Computed values

At the DFT-r2SCAN level, S on Si's site next to Sb on Si's site in diamond cubic Si (Fd-3m) (charge +1) (remark: such values missed their lab check; one k-point can split like atoms by about 0.3 eV; the frozen core may make Si's shifts 10 to 20% too large) shows a ΔE<sub>B</sub>(Si 2p) relative to the perfect crystal (initial state, mean of 3 atoms 2.6 Å from the defect centre) of 1.16 eV, a ΔE<sub>B</sub>(Si 2p) relative to the perfect crystal (initial state, mean of 3 atoms 3.7 Å from the defect centre) of 0.31 eV, a ΔE<sub>B</sub>(Si 2p) relative to the perfect crystal (initial state, mean of 5 atoms 3.8 Å from the defect centre) of 0.44 eV, a ΔE<sub>B</sub>(Si 2p) relative to the perfect crystal (initial state, mean of 3 atoms 4.3 Å from the defect centre) of 0.25 eV and a ΔE<sub>B</sub>(Si 2p) relative to the perfect crystal (initial state, mean of 3 atoms 4.9 Å from the defect centre) of 0.25 eV.